Simulation summary

Calculations on L12 AlPt₃ (+0.8% biaxial strain parallel to (001)) with r²SCAN+rVV10 yield an electronic DOS in a window of about ±0.2 eV centered on the Fermi energy of 0.657 states/eV per atom and a Fermi-surface average of v_F of 3.946 10⁵ m/s.

With PET-OMat-S (machine-learned potential), we obtain for CoCuSe₂ (P3m1) (remark: not the ground state) an elastic stiffness c44 of 7.92 GPa, a Poisson's ratio (Hill) of 0.417, a longitudinal sound speed in the polycrystalline material of 3.492 km/s, a v_t (polycrystal) of 1.314 km/s and a Debye temperature Θ_D from the average sound velocity of 163.3 K.

With GGA-PBEsol, we obtain for B2 AuMg (Pm-3m) a B_0 of 94 GPa.

Calculations on LuAP (LuAlO₃) (R3m) with SevenNet-0 (machine-learned potential) yield an E_f of -3.3 eV/atom.

Calculations on Al₂GaInP₄ (Cm) (-4.5% equibiaxial strain in (001), other strain components zero) with HSE06@PBE yield a calculated minimum direct band gap of 2.309 eV.

Calculations on Al₂AsSb (P3m1) with revPBE yield a lowest optical phonon frequency at Γ (imaginary shown as negative) of 58.10 cm⁻¹.

Calculations on GeO₈Si₂Sn (C2) (+1% strain applied along the [100] axis) with GGA-PBE yield a maximum first-shell O–neighbour separation r_max of 1.771 Å and a strain averaged over the two transverse directions of -0.159 %.

With GGA-PBEsol, we obtain for Mg3S2Se (I4/mmm) a ρ of 3.262 g/cm³, an average nearest-neighbor distance of 2.579 Å, an a of 3.732 Å, a cell length c of 15.79 Å and an average Mg-site bond length (6 nearest neighbors) of 2.637 Å.

With PET-OMat-S (machine-learned potential), we obtain for CdMnS₂ (Cm) an E_f of -0.6 eV/atom.

With WC, we obtain for ditantalum silicide (Ta₂Si) (P3̄m1) an electronic DOS in a window of about ±0.2 eV centered on the Fermi energy of 0.413 states/eV per atom and a Fermi-surface average of v_F of 4.790 10⁵ m/s.

With PBE+D3(BJ), we obtain for KBr (Fm-3m) (on the lattice of KI) a Poisson's ratio (Hill) of 0.174, a longitudinal sound speed in the polycrystalline material of 2.767 km/s, a v_t (polycrystal) of 1.739 km/s and a Debye temperature Θ_D from the average sound velocity of 163.9 K. Experiment gives unstrained KBr (NaCl structure, Fm-3m) a longitudinal speed of sound of 3.032 km/s (polycrystal, derived from elastic constants and density, VRH average) and a transverse speed of sound of 1.685 km/s (polycrystal, derived from elastic constants and density, VRH average). Experiment gives unstrained KBr (cubic, Fm-3m) a Debye temperature of 174 K. Experiment gives unstrained KBr (rock salt, Fm-3m) a Poisson's ratio of 0.283 (298 K, Hill average of single-crystal constants, ultrasonic pulse).

Calculations on IrMgO₆Pb₂ (Fm3̄m) with LDA yield an E_f of -1.7 eV/atom.